r2SCAN meta-GGA run on BaB4O6F2 [P21/c] finished: bulk modulus B = 50 GPa